crystal & space group & system & method & remark & result & expt. \\
\hline
OsIr3 & Cmmm, orthorhombic & - & r2SCAN & - & electron-phonon coupling constant λ 0.500; average distance an electron travels between collisions at 300 K 6.795 nm & - \\
AgPd2Pt5 & Amm2, orthorhombic & - & PBEsol & - & DOS near EF (about ±0.4 eV) 1.365 states/eV per atom; arithmetic mean of the Voigt and Reuss shear moduli 62.58 GPa; VRH Young's modulus 172.7 GPa; maximum zone-centre vibrational frequency of the computational cell 220.3 cm-1; mixing enthalpy with respect to Amm2 Ag3Pt5 and Amm2 Pd3Pt5 -6.710 meV atom⁻¹; Poisson's ratio (Voigt–Reuss–Hill average) 0.380 & - \\
CaAg & Cmcm, orthorhombic & - & r2SCAN & - & electron-phonon resistivity at 300 K 10.9 uOhm cm & - \\
C3BrN & P21/m, monoclinic & - & rVV10 & doubtful & hole conductivity effective mass (directional harmonic mean) 1.373 m₀ & - \\
Sr2SiO4 & I4/mmm & - & PBEsol+D3(BJ) & doubtful: it includes the strain energy of another functional's geometry & formation energy from the elements -3.04 eV/atom & Sr2SiO4 (phase not stated): formation enthalpy = -2304.5 kJ/mol (298 K) \\
DyTi2Co2 & I4/mmm & - & LDA (VWN) & - & net magnetization 1.00 μB/atom & - \\
CaAl2Ge2O8 & P-3, trigonal & - & SCAN+rVV10 & - & volume per atom 13.6 A^3/atom & - \\
Ti3Zn6SiGe2 & C2/m, monoclinic & - & PBEsol & - & polycrystalline longitudinal sound velocity 5.712 km s⁻¹; isotropic aggregate VS 3.323 km s⁻¹; θD^el 453.2 K & - \\
CsNbO3 & P4mm, tetragonal & - & AM05 & without LO-TO splitting & ω_max(Γ) 852 cm-1 & - \\
B3PAsSb & Cm, monoclinic & - & HSE06 & - & calculated Eg 1.30 eV & - \\
ordered In0.75Ga0.25As & P-4m2, tetragonal & in the In3GaSb4 lattice & HSE06 & - & lowest Γ-point phonon frequency excluding acoustic modes (imaginary reported as negative) 48.83 cm-1 & - \\
CuGeP2 & I-42d, tetragonal & - & PET-MAD-S 1.6 (machine-learned potential) & - & lowest Γ-point phonon frequency excluding acoustic modes (imaginary reported as negative) 107.0 cm-1 & - \\
AgBSSe & I212121, orthorhombic & - & HSE06 & - & calculated Eg 2.70 eV & - \\
CN & Pnnm, orthorhombic & -1% [010] uniaxial strain & r2SCAN & - & strain energy Es 0.945 meV atom⁻¹; σ (uniaxial, tension positive) -4.961 GPa & - \\
C15 NbCr2 & - & +0.8% [001] uniaxial strain & PBEsol & - & lowest Γ-point phonon frequency excluding acoustic modes (imaginary reported as negative) 192.2 cm-1 & - \\
ordered Sc2Te0.5Se2.5 & C2, monoclinic & - & r2SCAN & - & hole conductivity effective mass (directional harmonic mean) 0.405 m₀; mixing enthalpy with respect to R-3c Sc2Se3 and R-3c Sc2Te3 16.49 meV atom⁻¹ & - \\